DFT-HSE06 run on VP4 [C2/c], -2.4% biaxial strain in the (100) plane, other dimensions held (remark: without LO-TO splitting) finished: highest-frequency Γ mode without LO–TO splitting = 545 cm⁻¹
MACE-MPA-0 (machine-learned potential) run on monoclinic HgAu2SiS3Te [Cm, #8] finished: formation enthalpy = -0.2 eV atom⁻¹
GFN1-xTB (tight binding) run on Si7C [Pm] (remark: without LO-TO splitting) finished: highest-frequency Γ mode without LO–TO splitting = 561 cm⁻¹
DFT-PBEsol run on tetragonal Ga3N2As [I-4m2, #119] finished: lattice constant a = 3.464 Å, unit-cell edge length c = 14.54 Å, mass density = 5.943 g/cc, nearest-neighbor distance averaged over all atoms = 2.066 Å
PBE0 run on hexagonal BiCaLi [P63mc, #186] finished: computed Eg^dir = 1.964 eV
DFT-PBEsol run on tetragonal ordered Sn0.125Si0.875 [I-42m, #121], pressure: 4 GPa finished: cell volume per atom = 21 Å³/atom
PET-MAD-S 1.6 (machine-learned potential) run on orthorhombic Al2La2Y [Cmmm, #65] (remark: doubtful: it relaxed to a cell whose proportions differ from the given one's by over 8%) finished: B0 = 41 GPa
DFT-HSE06 run on orthorhombic GaMoO4 [Cmmm, #65] finished: formation enthalpy = -1.8 eV atom⁻¹